Calculated properties

GaPd8Ge2 [Immm, orthorhombic], (001)-oriented surface, 5.8 Å thick film
functional: r2SCAN+SOC
E_vac − EF: 4.98 eV

Sn4CoSc [Fmmm, orthorhombic], neutral V_Sn defect (site 1 of 2), 24-atom supercell, elemental reference states
functional: vdW-DF2
remark: doubtful: it includes the strain energy of another functional's geometry
E_f: 0.05 eV

AlGaSrSe4 [P4/nbm, tetragonal], (100)-oriented surface, 11.5 Å thick film
functional: r2SCAN meta-GGA
electron affinity χ: 3.74 eV

TlFe2Se2 [I4/mmm, tetragonal], Co_Fe defect, site fraction 1/10
functional: DFT (PBEsol)
substitution energy: 0.18 eV

IrMn2Si [F-43m, cubic], (110)-oriented surface, 4.1 Å thick film
functional: PBEsol+DMFT
calculated bandgap: 0.00 eV

Ni4CaSi2 [P42/mnm, tetragonal]
functional: MACE-MPA-0 (machine-learned potential)
elastic constant C44: 77.92 GPa
Voigt-Reuss-Hill Poisson ratio ν_VRH: 0.295
longitudinal sound speed in the polycrystalline material: 5.989 km s⁻¹
polycrystalline transverse sound velocity: 3.232 km s⁻¹
Debye temperature (elastic): 450.1 K

GaBNP [C2/m, monoclinic], 2D sheet, N = 3 layers
functional: rVV10
cleaving energy: 0.51 J m-2

Co2AuSn4 [R-3m], Cu substituting for Co, 1 in 8
functional: HSE06 hybrid DFT
electronic DOS in a window of about ±0.4 eV centered on the Fermi energy: 0.346 states/eV per atom

Ni2UAs2 [P4/nmm, tetragonal], (100)-oriented surface, 8.3 Å thick film
functional: HSE06 hybrid DFT
electronic DOS in a window of about ±0.2 eV centered on the Fermi energy: 0.220 states/eV per atom
electron spin polarization in an energy window around EF: 28.37 %
maximum local spin moment: 2.432 μB

KBr2 [C2/m, monoclinic], (010)-oriented surface, 9.8 Å thick film
functional: DFT (PBEsol)
mean nearest-neighbor separation: 2.866 angstrom
film thickness t from the outermost nuclear positions: 8.637 angstrom
smallest interatomic separation: 2.550 angstrom

V2TiN [P4/nmm, tetragonal], (100)-oriented surface, 7.5 Å thick film
functional: HSE06 hybrid DFT
calculated bandgap: 0.00 eV

BaSrIn2Al2Te8 [P422]
functional: HSE06 hybrid DFT
calculated bandgap: 1.59 eV

Ta4HfN4 [I4/m, tetragonal]
functional: vdW-DF-cx
remark: doubtful: it includes the strain energy of another functional's geometry
formation enthalpy: -1.38 eV atom⁻¹

Co2ScLaGeSi [Imm2, orthorhombic]
functional: DFT (PBEsol)
electronic DOS in a window of about ±0.4 eV centered on the Fermi energy: 0.721 states/eV per atom
G_VRH: 32.96 GPa
polycrystalline Young's modulus (Hill): 84.96 GPa
maximum zone-centre phonon frequency ω_max of the modelled cell: 386.2 cm^-1
Voigt-Reuss-Hill Poisson ratio ν_VRH: 0.289
longitudinal sound speed in the polycrystalline material: 4.195 km s⁻¹

NbBe12 [I4/mmm, tetragonal], neutral V_Be defect (12-fold site), 52-site supercell, μ_Nb at the Nb-rich limit
functional: BLYP
remark: doubtful: it includes the strain energy of another functional's geometry
E_f: 1.06 eV

SrTaIr [P4/nmm], (100) surface, 9.0 Å film
functional: DFT (PBEsol)
calculated bandgap: 0.00 eV

Mg3Bi2 [R-3c], (0001) surface, 14.3 Å film
functional: LAK
electron affinity χ: 4.43 eV

PdAuSb2 [P-3m1], (10-10) surface, 14.7 Å film
functional: HSE06 hybrid DFT
E_vac − EF: 4.65 eV

stibnite diantimony trisulfide, Ta_Sb defect (5-fold site), site fraction 1/16
functional: HSE06 hybrid DFT
remark: doubtful: it includes the strain energy of another functional's geometry
substitution energy: -0.31 eV

Al2BP3 [Imm2, orthorhombic], (100)-oriented surface, 7.2 Å thick film
functional: HSE12s
calculated smallest valence-to-conduction band gap at the same k-point: 1.576 eV

stannite Cu2CdSnS4 [I-42m], I substituting for S, 1 in 16
functional: HSE06 hybrid DFT
substitution energy: 1.56 eV

SnPtGe [F-43m], (110) surface, 4.4 Å film
functional: HSE06 hybrid DFT
electronic DOS in a window of about ±0.2 eV centered on the Fermi energy: 0.323 states/eV per atom

V2KBr5Cl [Cm, monoclinic]
functional: DFT-LDA
electronic DOS in a window of about ±0.4 eV centered on the Fermi energy: 0.707 states/eV per atom
electron spin polarization in an energy window around EF: 100 %
maximum local spin moment: 2.364 μB

Mo2Ta6Hf [C2/m, monoclinic], (100)-oriented surface, 9.8 Å thick film
functional: rev-vdW-DF2
E_vac − EF: 4.20 eV